Calculated properties

According to a mean-field microkinetic model on optB88-vdW//rev-vdW-DF2 (worse than guessing on published processes), thermal ALD of TaSi2 on Si-terminated TaSi2(10-12) from TaCp(CO)4, then SiH4, then H2 (doses: 10 Pa for 2 s then 100 Pa for 10 s then 100 Pa for 10 s, with 5 s purges) (remark: this model missed its lab check; the model has no sink for the precursor's carbon, so any that stays limits growth; saturation is unsure, as dense layers rebuild the surface; no growth of TaSi2, with solid SiC favoured; that may be false, as this functional puts deposition too far uphill) has a net Si growth per cycle at 400 °C of 0.00 atoms/nm² and a net Ta growth per cycle at 400 °C of 0.00 atoms/nm².
According to a mean-field microkinetic model on rev-vdW-DF2 (worse than guessing on published processes), thermal ALD of TiSi2 on Si-terminated C49-TiSi2(021) (axes a < c < b) from Ti(N(CH3)2)4, then Si3H8 (doses: 10 Pa for 2 s then 100 Pa for 10 s, with 5 s purges) (remark: this model missed its lab check; the model has no sink for the precursor's carbon, so any that stays limits growth; no growth of TiSi2, with solid Si3N4 favoured; that may be false, as this functional puts deposition too far uphill; not yet steady) has a net Si growth per cycle at 100 °C of 0.0072 atoms/nm² and a net Ti growth per cycle at 100 °C of 0.00 atoms/nm².
At the a mean-field microkinetic model on optB88-vdW//rev-vdW-DF2 (worse than guessing on published processes) level, the thermal ALD cycle WO2Cl2 → purge → Si2H6 → purge for WSi2 on Si-terminated WSi2(112) of the tetragonal phase (doses: 10 Pa for 2 s then 100 Pa for 10 s, with 5 s purges) (remark: this model missed its lab check; some by-products' volatility is assumed; saturation is unsure, as dense layers rebuild the surface; no growth of WSi2, with solid SiO2 favoured; that may be false, as this functional puts deposition too far uphill; not yet steady) shows a net Si growth per cycle at 100 °C of 0.00 atoms/nm², a net W growth per cycle at 100 °C of 0.00 atoms/nm², a net Si growth per cycle at 200 °C of 0.00 atoms/nm² and a net W growth per cycle at 200 °C of 0.00 atoms/nm².